Simulation summary

Formula  Space group  System  Functional  Remark  Result
P$_{4}$N$_{3}$Cl$_{11}$  #146  O$_{\mathrm{N}}$ defect, sublattice concentration 1/6  vdW-DF2  doubtful  theoretical largest energy gap near the Fermi level 1.385 eV
BiSbS$_{3}$  #12  -  HSE06+D3(BJ)  -  electron band mass 0.24 mₑ
CsPdTe(010) slab  #12  9.1 Å thick  LDA  doubtful: the gap is so narrow that the bands may be crossed or inverted  theoretical direct band gap 0.162 eV
ordered Ba$_{1.5}$Sr$_{0.5}$ZrS$_{2}$Te$_{2}$  #38  -  PBEsol  -  formation energy -1.74 eV per atom
Cu$_{2}$CdSiS$_{3}$Se(010) slab  #8  15.5 Å thick  PET-OMat-S (machine-learned potential)  -  surface energy γ 0.44 J m-2
LaSc3O6  R3  Sr substituting for La, 1 in 4  HSE06  -  theoretical largest energy gap near the Fermi level 5.880 eV; theoretical electronic gap between occupied and empty levels 0.000 eV; total spin moment per cell 1 μB; maximum spin magnetic moment on a single atom 0.114 μB
Cd$_{2}$ZnSeTe$_{2}$  #156  S$_{\mathrm{Te}}$ defect (site 3 of 4), sublattice concentration 1/16  PBEsol  -  substitution energy E$_{sub}$ -0.56 eV
SrLaAgIn  #216  -  SevenNet-l3i5 (machine-learned potential)  -  formation energy -0.38 eV per atom
YbIr  -  (110)-oriented slab, around 12 angstroms thick, outermost iridium swapped out for silver  HSE12  -  theoretical band gap 0.00 eV
Ti2Ru3Ni2Al3  C2/m  (110) surface, 8.0 Å film  r2SCAN  -  DOS within ~0.2 eV of E$_{F}$ 0.504 states/eV per atom
TiRh3  Pm-3m  As substituting for Ti, 1 in 8  HISS  -  DOS within ~0.4 eV of E$_{F}$ 0.491 states/eV per atom
Zr$_{3}$VIn$_{2}$C$_{2}$  #156  B$_{\mathrm{C}}$ defect (next to 3 V and 3 Zr), sublattice concentration 1/8  PBEsol  -  DOS within ~0.4 eV of E$_{F}$ 0.452 states/eV per atom; electron spin polarization in an energy window around E$_{F}$ 2.40 %; total spin moment per cell 0.624 μB; maximum spin magnetic moment on a single atom 0.193 μB
InAlPAs  P-4m2  Cd substituting for Al, 6.25% Cd  HSE06  -  theoretical electronic gap between occupied and empty levels 0.000 eV
BaPbHgO$_{2}$Br$_{2}$  #8  -  PBEsol  -  Hill shear modulus 14.69 GPa; aggregate Young's modulus Y (VRH) 38.68 GPa; ν (Hill average) 0.316; aggregate compressional wave velocity V$_{P}$ 2.753 km/s; shear sound speed (polycrystalline) 1.428 km/s
ordered In$_{1.5}$Ga$_{1.5}$NAs$_{2}$  #8  P$_{\mathrm{N}}$ defect, sublattice concentration 1/6  r²SCANh  doubtful  theoretical electronic gap between occupied and empty levels 0.140 eV
HfZrC(11$\bar{2}$0) slab  #156  4.9 Å thick  HSE06  -  theoretical band gap 0.00 eV
VPd$_{6}$CuAu  #8  -  r2SCAN  doubtful: it includes the strain energy of another functional's geometry  ΔE$_{mix}$ vs. C2/m VPd$_{6}$Au$_{2}$ and C2/m VPd$_{6}$Cu$_{2}$ 0.089 meV atom⁻¹
Ba$_{3}$AsPS$_{8}$  #156  -  rSCAN  -  threshold energy for strong absorption (10 per micrometer) 3.485 eV; reflectivity at 589 nm 18.52 %; n at 589 nm 2.511; 589 nm extinction coefficient 0.019; n at 193 nm 2.272; 193 nm extinction coefficient 1.663
A15 wolfram  -  Ta$_{\mathrm{W}}$ defect (12-fold site), sublattice concentration 1/32  PBEsol  -  cell length a 5.039 Å; ⟨d⟩ from the doped site to its 12 NNs 2.832 Å; lattice volume change on a per-atom basis 0.365 %
TaW$_{2}$Mo$_{8}$(100) slab  #12  11.2 Å thick  PBEsol  -  theoretical band gap 0.00 eV
CaMg$_{3}$Cu$_{3}$  #176  -  HSE06  -  DOS within ~0.4 eV of E$_{F}$ 0.306 states/eV per atom
Ca3MnN3  Cmcm  C substituting for N (5-fold site), 1 in 12  r²SCAN+rVV10  -  total spin moment per cell 1 μB; maximum spin magnetic moment on a single atom 1.656 μB
ordered Hf$_{0.75}$Zr$_{0.25}$PdGe  #6  -  PBEsol  -  shear sound speed (polycrystalline) 2.753 km/s; θ$_{D}$ from the mean sound velocity 358.9 K
Ba2Sc2O5  Pbam  -  rVV10  -  theoretical largest energy gap near the Fermi level 2.613 eV; theoretical electronic gap between occupied and empty levels 2.613 eV
Sc$_{4}$Cu$_{3}$AuGa$_{4}$  #6  -  LDA  doubtful: it includes the strain energy of another functional's geometry  formation energy -0.59 eV per atom
ordered CuIn$_{0.5}$Al$_{0.5}$Te$_{2}$  #82  Hg$_{\mathrm{In}}$ defect, sublattice concentration 1/5  r2SCAN  doubtful  substitution energy E$_{sub}$ 0.85 eV
Fe4CoGa  P4/mmm  -  HSE06  doubtful: it includes the strain energy of another functional's geometry  formation energy -0.13 eV per atom
ordered In$_{0.25}$Ga$_{0.25}$Al$_{0.5}$P  #25  -  r2SCAN  -  cell length a 3.938 Å; unit cell dimension b 7.900 Å; unit-cell edge length c 5.566 Å
NbPd$_{2}$  -  (110)-oriented slab, around 9 angstroms thick, outermost niobium swapped out for tantalum  vdW-DF3-opt1  -  DOS within ~0.2 eV of E$_{F}$ 0.776 states/eV per atom
Pt$_{7}$Al  #225  Hg$_{\mathrm{Al}}$ defect, sublattice concentration 1/4  LDA  -  DOS within ~0.4 eV of E$_{F}$ 1.006 states/eV per atom
Cu$_{2}$CoSiO$_{5}$  #12  -  PET-OMat-S (machine-learned potential)  -  bulk modulus 108 GPa
La$_{2}$AsSe  #123  neutral V$_{\mathrm{La}}$ defect (next to 2 As and 4 Se), 32-atom supercell, referenced to the pure elements  r2SCAN  doubtful  E$_{f}$ 3.04 eV